DFT (PBEsol) run on TiNbO4 (I-4m2) (remark: doubtful: it includes the strain energy of another functional's geometry) finished: energy of formation = -2.88 eV per atom